DFT results

| Crystal | Symmetry | Case | Functional | (V − V_0)/V_0 [%] |
|---|---|---|---|---|
| CuAu-ordered GaAlN2 | P-4m2, #115 | at p = 6 GPa | r2SCAN | -2.754 |